First-principles data

When HfCuAs2 [P4/nmm] is calculated with r2SCAN, the plasma frequency is 4.71 eV, the square root of the mean-square Fermi velocity is 6.13 ×10⁵ m/s, the ρ·λ is 15.3 ×10⁻¹⁶ Ω m², the minimum plasma frequency is 2.55 eV, the highest plasma frequency ω_p in any direction is 5.47 eV and the ρλ along the most favorable axis is 11.5 ×10⁻¹⁶ Ω m².

When CuSiZr [Pnma, No. 62] is calculated with r2SCAN, the plasma frequency is 3.16 eV, the square root of the mean-square Fermi velocity is 3.84 ×10⁵ m/s, the ρ·λ is 19.6 ×10⁻¹⁶ Ω m², the minimum plasma frequency is 2.76 eV, the highest plasma frequency ω_p in any direction is 3.80 eV and the ρλ along the most favorable axis is 14.0 ×10⁻¹⁶ Ω m².

When Co3H4Mn [Pm-3m, No. 221] is calculated with r2SCAN, the plasma frequency is 4.54 eV, the square root of the mean-square Fermi velocity is 4.69 ×10⁵ m/s, the ρ·λ is 12.3 ×10⁻¹⁶ Ω m² and the spin polarization of the current is 65 %.

We ran r2SCAN on NbWFe4 [F-43m] and found that its plasma frequency is 3.49 eV, its square root of the mean-square Fermi velocity is 3.18 ×10⁵ m/s, its ρ·λ is 13.5 ×10⁻¹⁶ Ω m² and its spin polarization of the current is -22 %.

When As4CrMn2 [C2/m, No. 12] is calculated with r2SCAN, the plasma frequency is 3.80 eV, the square root of the mean-square Fermi velocity is 5.70 ×10⁵ m/s, the ρ·λ is 20.7 ×10⁻¹⁶ Ω m², the minimum plasma frequency is 3.15 eV, the highest plasma frequency ω_p in any direction is 4.59 eV and the ρλ along the most favorable axis is 15.2 ×10⁻¹⁶ Ω m².

We ran r2SCAN on Ga3In2Mg [C2/c, No. 15] and found that its plasma frequency is 7.59 eV, its square root of the mean-square Fermi velocity is 11.3 ×10⁵ m/s, its ρ·λ is 10.2 ×10⁻¹⁶ Ω m², its minimum plasma frequency is 6.89 eV, its highest plasma frequency ω_p in any direction is 8.34 eV and its ρλ along the most favorable axis is 8.61 ×10⁻¹⁶ Ω m².

When AsFe2 [P4/nmm, No. 129] is calculated with r2SCAN, the plasma frequency is 3.94 eV, the square root of the mean-square Fermi velocity is 4.40 ×10⁵ m/s, the ρ·λ is 14.6 ×10⁻¹⁶ Ω m², the minimum plasma frequency is 2.56 eV, the highest plasma frequency ω_p in any direction is 4.48 eV and the ρλ along the most favorable axis is 11.7 ×10⁻¹⁶ Ω m².

When PtSe2TeY4 [P2/m, No. 10] is calculated with r2SCAN+rVV10, the plasma frequency is 2.71 eV, the square root of the mean-square Fermi velocity is 3.62 ×10⁵ m/s, the ρ·λ is 25.9 ×10⁻¹⁶ Ω m², the minimum plasma frequency is 2.37 eV, the highest plasma frequency ω_p in any direction is 3.06 eV and the ρλ along the most favorable axis is 20.7 ×10⁻¹⁶ Ω m².

We ran r2SCAN on CuS4Sb2 [Fd-3m, No. 227] and found that its plasma frequency is 1.80 eV, its square root of the mean-square Fermi velocity is 2.99 ×10⁵ m/s and its ρ·λ is 51.6 ×10⁻¹⁶ Ω m².

When CuMgZnZr [F-43m, No. 216] is calculated with r2SCAN, the plasma frequency is 5.09 eV, the square root of the mean-square Fermi velocity is 6.52 ×10⁵ m/s and the ρ·λ is 12.5 ×10⁻¹⁶ Ω m².

When CoMn2Pt9 [P4/mmm, No. 123] is calculated with r2SCAN, the plasma frequency is 5.43 eV, the square root of the mean-square Fermi velocity is 4.73 ×10⁵ m/s, the ρ·λ is 8.98 ×10⁻¹⁶ Ω m², the minimum plasma frequency is 4.93 eV, the highest plasma frequency ω_p in any direction is 5.66 eV and the ρλ along the most favorable axis is 8.37 ×10⁻¹⁶ Ω m².

When Cu4La3O2P4 [I4/mmm, No. 139] is calculated with r2SCAN, the plasma frequency is 2.69 eV, the square root of the mean-square Fermi velocity is 4.10 ×10⁵ m/s, the ρ·λ is 33.5 ×10⁻¹⁶ Ω m², the minimum plasma frequency is 0.97 eV, the highest plasma frequency ω_p in any direction is 3.22 eV and the ρλ along the most favorable axis is 24.4 ×10⁻¹⁶ Ω m².

When Sr3Au4 [R-3] is calculated with r2SCAN, the plasma frequency is 3.22 eV, the square root of the mean-square Fermi velocity is 5.09 ×10⁵ m/s, the ρ·λ is 25.6 ×10⁻¹⁶ Ω m², the minimum plasma frequency is 3.03 eV, the highest plasma frequency ω_p in any direction is 3.58 eV and the ρλ along the most favorable axis is 21.4 ×10⁻¹⁶ Ω m².

When CaPb3 [Pm-3m, No. 221] is calculated with r2SCAN, the plasma frequency is 4.43 eV, the square root of the mean-square Fermi velocity is 8.84 ×10⁵ m/s and the ρ·λ is 24.0 ×10⁻¹⁶ Ω m².

We ran r2SCAN on MgPt2Si2Zn3 [P3m1, No. 156] and found that its plasma frequency is 4.72 eV, its square root of the mean-square Fermi velocity is 7.68 ×10⁵ m/s, its ρ·λ is 18.8 ×10⁻¹⁶ Ω m², its minimum plasma frequency is 2.67 eV, its highest plasma frequency ω_p in any direction is 5.47 eV and its ρλ along the most favorable axis is 14.5 ×10⁻¹⁶ Ω m².

When Au2CuZn3 [Cmmm, No. 65] is calculated with r2SCAN, the plasma frequency is 8.65 eV, the square root of the mean-square Fermi velocity is 13.2 ×10⁵ m/s, the ρ·λ is 8.91 ×10⁻¹⁶ Ω m², the minimum plasma frequency is 8.55 eV, the highest plasma frequency ω_p in any direction is 8.78 eV and the ρλ along the most favorable axis is 8.57 ×10⁻¹⁶ Ω m².